First-principles data

DFT (PBE) gives Ce2ScB5 [Pmma] a shear elastic modulus of 113 GPa and an E of 259 GPa.
r2SCAN+rVV10 predicts that O7Pb2Rb4Ti3 [P-1, #2] (spin-restricted) has a shear elastic modulus of 14.4 GPa and an E of 36.6 GPa.
r2SCAN meta-GGA gives AuEuP [P63/mmc, #194] a shear elastic modulus of 42 GPa and an E of 107 GPa.
r2SCAN meta-GGA gives B3FeHf [Cmcm, #63] a shear elastic modulus of 201 GPa and an E of 461 GPa.
r2SCAN meta-GGA gives Hf2N2Ni [I4/mmm, #139] a shear elastic modulus of 152 GPa and an E of 381 GPa.
r2SCAN meta-GGA predicts that GdMn2 [Cmcm] has a shear elastic modulus of 31 GPa and an E of 76 GPa.
r2SCAN+rVV10 gives MgO4PRb [R-3, #148] a shear elastic modulus of 31 GPa and an E of 81 GPa.
r2SCAN meta-GGA predicts that AsLaZr [I4/mmm, #139] (spin-restricted) has a shear elastic modulus of 33 GPa and an E of 86 GPa.
r2SCAN meta-GGA predicts that LuFe3B2 [P6/mmm] (no spin) has a shear elastic modulus of 126 GPa and an E of 321 GPa.
r2SCAN meta-GGA predicts that C5VW4 [R-3m, #166] has a shear elastic modulus of 244 GPa and an E of 601 GPa.
r2SCAN meta-GGA gives Na2PPt [P63/mmc, #194] a shear elastic modulus of 26 GPa and an E of 66 GPa.
r2SCAN meta-GGA predicts that AlCGdLu2 [P4/mmm, #123] has a shear elastic modulus of 73.1 GPa.
r2SCAN meta-GGA gives CePPt [P63/mmc, #194] a shear elastic modulus of 52 GPa and an E of 136 GPa.
r2SCAN+rVV10 gives zincblende TeZn a shear elastic modulus of 25 GPa and an E of 65 GPa. Measurements on TeZn (F-43m) find a shear modulus of 23.5 GPa and a Young's modulus of 61 GPa (literature aggregate value).
DFT (PBE) predicts that cubic Laves phase HfMo2 has a shear elastic modulus of 67.3 GPa and an E of 181 GPa.
r2SCAN meta-GGA gives TmAgSi [P-62m] a shear elastic modulus of 64 GPa and an E of 159 GPa.
r2SCAN meta-GGA gives HgPd3Sr2 [R-3m, #166] a shear elastic modulus of 29 GPa and an E of 78 GPa.
r2SCAN meta-GGA gives Be3O5Sr2 [P-6, #174] (spin-restricted) a shear elastic modulus of 67 GPa and an E of 170 GPa.
r2SCAN meta-GGA predicts that CaZrTiO5 [Pmn21] has a shear elastic modulus of 35 GPa and an E of 80 GPa.
r2SCAN meta-GGA predicts that CsMnAs [P4/nmm] has a shear elastic modulus of 15 GPa and an E of 36 GPa.
DFT (PBE) predicts that CrV2N3 [P-62m] has a shear elastic modulus of 258.1 GPa and an E of 618 GPa.
r2SCAN+rVV10 predicts that OPb [P213, #198] has a shear elastic modulus of 20 GPa and an E of 51 GPa.
r2SCAN meta-GGA predicts that BaIr2Si2 [I4/mmm, #139] has a shear elastic modulus of 63 GPa and an E of 150 GPa.
r2SCAN meta-GGA gives CaEuP4Ru4 [P4/mmm, #123] a shear elastic modulus of 70 GPa and an E of 168 GPa.